DFT-LDA run on Rh6BaGe4 (No. 187), B(i)[0] defect, calculated in a cell of 33 atoms finished: near-Fermi-level density of states (DOS, window half-width ≈ 0.4 eV) = 0.396 states/eV per atom
DFT (PBEsol) run on Sn4Ni2Pd (No. 166) finished: near-Fermi-level density of states (DOS, window half-width ≈ 0.4 eV) = 0.371 states/eV per atom
HSE06 hybrid DFT run on Cu3SbS4 (No. 31), W(Sb) defect, on 1 of 4 sublattice sites finished: near-Fermi-level density of states (DOS, window half-width ≈ 0.4 eV) = 0.253 states/eV per atom
r2SCAN meta-GGA run on Ti2NbCo4Ge4 (Immm) finished: near-Fermi-level density of states (DOS, window half-width ≈ 0.4 eV) = 0.676 states/eV per atom, alloy formation enthalpy from the Immm parent compounds Ti3Co4Ge4 and Nb3Co4Ge4 = -6.605 meV per atom
r²SCAN+rVV10 run on Y2BiO2 (I4/mmm) finished: near-Fermi-level density of states (DOS, window half-width ≈ 0.4 eV) = 0.119 states/eV per atom
r2SCAN meta-GGA run on ordered In1.5Ga1.5S4 (No. 44), v(In)[0] defect (6-fold site), calculated in a cell of 28 atoms finished: near-Fermi-level density of states (DOS, window half-width ≈ 0.4 eV) = 0.110 states/eV per atom
DFT (PBEsol) run on Pd3In2As (Cmc21) finished: near-Fermi-level density of states (DOS, window half-width ≈ 0.4 eV) = 0.435 states/eV per atom
optB88-vdW run on WC-type molybdenum monocarbide, B(C) defect, on 1 of 18 sublattice sites finished: near-Fermi-level density of states (DOS, window half-width ≈ 0.4 eV) = 0.275 states/eV per atom
HSE06 hybrid DFT run on GaAlRu8TaZr5 (No. 10) finished: near-Fermi-level density of states (DOS, window half-width ≈ 0.4 eV) = 0.210 states/eV per atom, alloy formation enthalpy from the P2/m parent compounds Zr5TaRu8Ga2 and Zr5TaRu8Al2 = -0.260 meV per atom
HSE06 hybrid DFT run on Sr2CaPt6PdB2 (C2/m) finished: near-Fermi-level density of states (DOS, window half-width ≈ 0.4 eV) = 0.174 states/eV per atom
mBEEF run on ScY2LaP4 (No. 10) finished: near-Fermi-level density of states (DOS, window half-width ≈ 0.4 eV) = 0.068 states/eV per atom
HSE06 hybrid DFT run on Zr12HfMg3 (No. 123), Mg(Zr)[0] defect (site 5 of 5), calculated in a cell of 32 atoms finished: near-Fermi-level density of states (DOS, window half-width ≈ 0.4 eV) = 0.875 states/eV per atom
HISS run on RuNiSi (P3m1), Pt substituting for Ru (next to 5 Ni, 3 Ru and 6 Si), 16.7% Pt finished: near-Fermi-level density of states (DOS, window half-width ≈ 0.4 eV) = 0.330 states/eV per atom
r2SCAN meta-GGA run on Al9PdAg5 (No. 146) finished: near-Fermi-level density of states (DOS, window half-width ≈ 0.4 eV) = 0.248 states/eV per atom, alloy formation enthalpy from the P-3m1 parent compounds Ag2Al3 and Pd2Al3 = -12.95 meV per atom
TM run on SnZnBa (No. 194) finished: near-Fermi-level density of states (DOS, window half-width ≈ 0.4 eV) = 0.398 states/eV per atom
r2SCAN meta-GGA run on YBaB12 (No. 123) finished: near-Fermi-level density of states (DOS, window half-width ≈ 0.4 eV) = 0.068 states/eV per atom
r²SCAN+D3(BJ)-ATM run on Ag3RhCa4 (No. 166), Ca(i)[0] defect, calculated in a cell of 32 atoms finished: near-Fermi-level density of states (DOS, window half-width ≈ 0.4 eV) = 0.499 states/eV per atom
SOGGA11 run on copper aluminate (No. 141), Ge(Al) defect, on 1 of 8 sublattice sites finished: near-Fermi-level density of states (DOS, window half-width ≈ 0.4 eV) = 0.485 states/eV per atom, spin polarization around the Fermi energy = -72.46 %, total spin magnetic moment of the cell = 3 μB, highest spin moment of any atom = 0.577 μB
TM run on ordered Ta0.5Nb0.5N (No. 156), Sn(Nb) defect (site 1 of 4), 25% Sn doping finished: near-Fermi-level density of states (DOS, window half-width ≈ 0.4 eV) = 0.338 states/eV per atom
vdW-DF run on WTa (No. 2) finished: near-Fermi-level density of states (DOS, window half-width ≈ 0.4 eV) = 0.709 states/eV per atom
rMS-RPBEl run on D022 niobium trialuminide finished: near-Fermi-level density of states (DOS, window half-width ≈ 0.4 eV) = 0.164 states/eV per atom
HSE12s run on TaNb4Cu4Si4 (I4/m), neutral Nb vacancy, 26-atom cell finished: near-Fermi-level density of states (DOS, window half-width ≈ 0.4 eV) = 0.313 states/eV per atom
DFT-LDA run on Ca6O5F (C2/m) finished: near-Fermi-level density of states (DOS, window half-width ≈ 0.4 eV) = 0.190 states/eV per atom
HSE06 hybrid DFT run on NiCuAl2 (Fm-3m), Zn substituting for Cu, 1 in 8 finished: near-Fermi-level density of states (DOS, window half-width ≈ 0.4 eV) = 0.176 states/eV per atom
r²SCAN+SOC run on Zr3AlC2 MAX phase (P63/mmc), Mg substituting for Zr (6-fold site), 1 in 24 finished: near-Fermi-level density of states (DOS, window half-width ≈ 0.4 eV) = 0.272 states/eV per atom
r2SCAN meta-GGA run on YB2C2 (No. 140), Ta(Y) defect, on 1 of 8 sublattice sites finished: near-Fermi-level density of states (DOS, window half-width ≈ 0.4 eV) = 0.157 states/eV per atom
HSE12s run on Nb2PtSi2 (C2/m), neutral O interstitial, 30-atom cell (remark: doubtful: the average over energy may be far from the value at the Fermi level itself, and can even change the other way) finished: near-Fermi-level density of states (DOS, window half-width ≈ 0.4 eV) = 0.327 states/eV per atom
GFN1-xTB (tight binding) run on B6N3P2As (No. 156), v(N)[0] defect (site 2 of 3), calculated in a cell of 48 atoms finished: near-Fermi-level density of states (DOS, window half-width ≈ 0.4 eV) = 0.059 states/eV per atom
optPBE-vdW run on InSc2Se (No. 194), Pb(In) defect, on 1 of 8 sublattice sites finished: near-Fermi-level density of states (DOS, window half-width ≈ 0.4 eV) = 0.596 states/eV per atom
r2SCAN meta-GGA run on Al8Cu2IrRu (No. 89), v(Cu)[0] defect (next to 8 Al and 2 Ir), calculated in a cell of 48 atoms finished: near-Fermi-level density of states (DOS, window half-width ≈ 0.4 eV) = 0.398 states/eV per atom
DFT (PBEsol) run on Zr8C4O (No. 115), v(Zr)[0] defect (site 1 of 4), calculated in a cell of 26 atoms finished: near-Fermi-level density of states (DOS, window half-width ≈ 0.4 eV) = 0.565 states/eV per atom
r2SCAN meta-GGA run on Ag3CoZr4 (No. 123) finished: near-Fermi-level density of states (DOS, window half-width ≈ 0.4 eV) = 0.931 states/eV per atom, spin polarization around the Fermi energy = 9.38 %, highest spin moment of any atom = 1.452 μB